Calculated properties

compound, symmetry, case, theory, remark, result, observed
(01-15)-oriented rhombohedral Ti3Ni4Zn surface, R-3m, no spin, r2SCAN meta-GGA, -, surface energy 2.0 J/m2, -
Lu4GeSe3, I4/mmm, -, r2SCAN+rVV10, -, shear modulus 57 GPa; Young's modulus 140 GPa, -
orthorhombic Sr2ScO3, Immm, -, r2SCAN meta-GGA, -, shear modulus 73 GPa; Young's modulus 181 GPa, -
(010)-oriented monoclinic Cu2ZnSnTe3Se surface, Cm, -, the study of adsorption in HSE06 (starting from r2SCAN's structures), -, adsorption energy of O by HSE06 1.76 eV; adsorption energy of S by HSE06 0.48 eV; adsorption energy of O less that of S by HSE06 1.28 eV, -
orthorhombic HfZr4N6, Cmcm, dilute-limit Te incorporation, r2SCAN meta-GGA, -, heat of solution of Te on N's site 3.80 eV; heat of solution of Te on N's site at saturation 4.25 eV; change of volume by one atom of Te on N's site 25.7 Å³, -
SrZnO2, Pnma, (101) surface, r2SCAN meta-GGA, -, surface energy 0.9 J/m2, -
cubic Ba2MgTeO6, Fm-3m, -, HSE06 hybrid DFT, -, calculated least direct gap 4.02 eV, -
rhombohedral ordered Ga0.5Al0.5Sb, R3m, -, GGA-PBEsol, -, energy of formation -0.1 eV/atom, -
HoNiSi2, Cmcm, (131) surface, RPBE, -, adsorption energy of N by RPBE -0.72 eV, -
Sr3V5O12, Ia-3d, -, r2SCAN meta-GGA, -, density 4.58 g/cm³; energy above competing phases 29 meV/atom; cohesive energy 6.05 eV/atom, -
monoclinic Na2SnSe3, P21/c, -, GGA-PBEsol, -, net moment 0.0 μB/atom, -
tetragonal Ti4TaC4, I4/m, -, r2SCAN meta-GGA, -, density 6.78 g/cm³; energy above competing phases 55 meV/atom; cohesive energy 7.23 eV/atom; states at Fermi level 0.43 per eV per atom, -
orthorhombic Y3C, Immm, -, r2SCAN+D4, -, volume 26 Å³/atom, -
orthorhombic Ni3B, Pnma, -, DFT-LDA, -, energy of formation -0.3 eV/atom, "formation enthalpy -88.9 kJ/mol (orthorhombic, 298 K)"
(11-1)-oriented monoclinic GaRuO4 surface, P21/c, -, r2SCAN meta-GGA, -, ionization energy 7.0 eV, -
(10-10)-oriented hexagonal Y5Sb3 surface, P63/mcm, -, r2SCAN meta-GGA, -, work function 3.8 eV, -
Ti3Nb2B6, Cmmm, -, r2SCAN meta-GGA, -, net moment 0.0 μB/atom, -
Ag16Cu8RhO4(PO4)7, P1, (011) surface, r2SCAN meta-GGA, may be polar, surface energy 0.6 J/m2, -
hexagonal Hf5Ti3N, P63/mcm, no spin, r2SCAN meta-GGA, -, volume 18 Å³/atom, -
Ba5(PO4)3F, P63/m, -, HSE06 hybrid DFT, -, calculated least direct gap 7.04 eV, -
CaLaFeWO6, P1, -, r2SCAN+U+rVV10, -, bulk modulus 158 GPa, -
monoclinic In24MoAs7Te24, Cm, -, r2SCAN+rVV10, -, energy of formation -0.3 eV/atom, -
rhombohedral Ca3(PO4)2, R-3m, -, HSE06 hybrid DFT, -, calculated least direct gap 7.55 eV, -
Sc4V23PdGe24, C2, -, r2SCAN meta-GGA, -, energy of formation -0.5 eV/atom, -
monoclinic HfZr2C2, C2/c, -, r2SCAN meta-GGA, -, energy of formation -0.8 eV/atom, -
rhombohedral Ag8OsV7F48, R-3, -, HSE06 hybrid DFT, -, calculated band gap 2.2 eV, -
(10-14)-oriented dolomite-type BaSn(BO3)2 surface, -, -, r2SCAN meta-GGA, -, ionization energy 6.0 eV, -
tetragonal Y5GeS4, I4/m, -, r2SCAN+rVV10, 94% if the elements aren't told apart, share of the equilibrium shape on its main form of face 60 %, -
Sr16FeCr7Sb8O48, I4/m, -, r2SCAN+U, -, energy of formation -2.6 eV/atom, -
LN-type ZnSnO3, -, -, r2SCAN+rVV10, -, density 6.90 g/cm³; energy above competing phases 22 meV/atom; cohesive energy 4.52 eV/atom, -
(110)-oriented cubic ordered Zr0.5Ti0.5Co2 surface, F-43m, -, r2SCAN meta-GGA, -, surface energy 2.5 J/m2, -
monoclinic MgZrAu4, C2/m, -, r2SCAN meta-GGA, -, energy of formation -0.6 eV/atom, -